Computed values

Crystal	Symmetry	System	Method	Remark	Result
an adlayer of chd on Ru(10-15)	-	1.35 nm² cell, chd: 1,3-cyclohexadiene	r2SCAN+rVV10//rev-vdW-DF2	not checked against measurements; at best metastable in rev-vdW-DF2	ΔE_ads per adsorbate (mean, 2.2 nm^-2, negative = exothermic) -2.97 eV
ZnInGaO4	R3m	Se_O center, ordered model, (1 Ga + 3 Zn)-coordinated O site, neutral, averaged over directions	HSE06 (partly with r2SCAN force constants) + T-matrix and Boltzmann transport	the same calculation in r2SCAN missed its lab check; the real, disordered material conducts heat much less well	n_defect for a 10% reduction in κ_L at 300 K 2.4e+19 per cm³; n_defect for a 50% reduction in κ_L at 300 K 7.9e+20 per cm³
dissociative electron capture by gaseous FeH2(CO)2 to give FeH(CO)2⁻ and atomic hydrogen	-	-	ωB97M-V//ωB97X-D3(BJ)	not checked against measurements; spin-contaminated	0 K thermochemical threshold energy 1.01 eV
loss of one H atom from adsorbed C2H5 to the Co/Si-terminated CoSi(100) surface, leaving C2H4* and H*	-	-	RPBE//rev-vdW-DF2	-	energy barrier for the surface reaction from the adsorbed initial state 0.76 eV
second transition state in the aqueous cleavage of the Si-N bond of Si(OSiH3)(NH2)2-NHSiH3 (a cluster model of silicon oxynitride) by water (helped by H3PO4)	-	3 further explicit waters, etchant at 1 mol/L, associative path; at this point: 2 H transfers	ωB97M-V/SMD//B3LYP-D4	-	bond order (Wiberg) of the Si–N linkage to the departing fragment 0.79; intrinsic atomic orbital partial charge on the central silicon atom 1.77 e; IAO charge on the leaving N -1.17 e
Si3N4 (amorphous, surface F: 4.3 nm⁻², surface NH: 4.3 nm⁻²)	-	etch step (*N)SiF3 + H2O(g) → *NH + SiF3(OH)(g) (H2O breaking the last Si-N back bond; once the site has reacted with 2 HF), at the Si that starts bonded to F at 1.57, F at 1.57, F at 1.58 and N at 1.68 Å, whose 1.68 Å bond breaks, 1.16 nm² cell	transition-state theory on r2SCAN+rVV10	this method missed its lab check on barriers; a higher saddle may lie on the way; its edge-sharing tetrahedra may be unusually reactive; one patch of a glass that a learned potential made; one site of one small amorphous model; the reference surface relaxed to a lower form; the surface is metastable, as it has a lower form	log₁₀[r(1 Torr, 250 °C)/s⁻¹] for reaction from the gas phase (r per free site) -4.1; log₁₀[r(1 Torr, 600 °C)/s⁻¹] for reaction from the gas phase (r per free site) -1.7; base-10 logarithm of the first-order rate constant in s⁻¹ for reaction of the adsorbed reactant at 25 °C -8.7; base-10 logarithm of the first-order rate constant in s⁻¹ for reaction of the adsorbed reactant at 250 °C 0.2; base-10 logarithm of the first-order rate constant in s⁻¹ for reaction of the adsorbed reactant at 600 °C 4.9
vacuum-separated HfO2 (001) slab containing 3 cation planes and constructed from the non-centrosymmetric orthorhombic structure (space group Pca2_1)	-	polar axis c, bare	r2SCAN+rVV10	not checked against measurements; it may have no barrier to the lower form; only metastable	vacuum level difference between the polar faces (positive minus negative) -2.63 eV
alpha-quartz SiO2	P3221	interstitial Si, charge +3, spin 1/2, about C1 symmetry, nucleus: O with 2 Si at 1.62 to 1.65 Å, 2.53 Å from the atom with the most spin	r2SCAN on HSE06 geometries	this charge is never the stable one; in a test radical the isotropic part was over 25% off the all-electron value	¹⁷O A_iso -110 MHz; ¹⁷O anisotropic hfi parameter (A∥ − a)/2 -13.3 MHz